First-principles data

Crystal & Space group & Case & Method & Remark & Result \\
\hline
Cd3HgZnTe5 & Cm & (010) surface, 4.5 Å film & PBE0@PBE & - & ionisation energy 6.09 eV \\
TiTaSiGe & No. 8 & (0 1 0)-oriented surface, 5.3 Å thick film & PBEsol & doubtful: it includes the strain energy of another functional's geometry & surface formation energy 2.01 J m-2 \\
Ga₃AlP₄ & No. 38 & In-on-Ga substitution (site 2 of 2), substituted fraction x = 1/12 & PBEsol & doubtful: it includes the strain energy of another functional's geometry & substitutional energy 0.45 eV \\
NiAl₄ & No. 166 & neutral Ni vacancy, 35 atoms per supercell & PBE & - & mean outward NN displacement Δr around the defect -0.094 Å; maximum host-atom displacement Δr_max 0.101 Å \\
Ge₂STe & No. 8 & (0 1 0)-oriented surface, 6.0 Å thick film & PBE & - & ionisation energy 5.01 eV \\
Ga₂AlP₂As & No. 8 & (0 1 0)-oriented surface, 5.9 Å thick film & SevenNet-0 (machine-learned potential) & - & surface formation energy 0.71 J m-2 \\
In₂GaAs₃ & No. 156 & neutral antisite Ga on the In sublattice (site 2 of 2), 24 atoms per supercell & HSE06 & - & computed largest gap near EF 0.410 eV; computed HOMO-LUMO energy gap ΔEHL 0.410 eV \\
Ga₄AlP₄As & No. 8 & neutral antisite As on the P sublattice (site 1 of 4), 30-atom supercell, referenced to the pure elements & LDA & doubtful: it includes the strain energy of another functional's geometry & formation energy 0.19 eV \\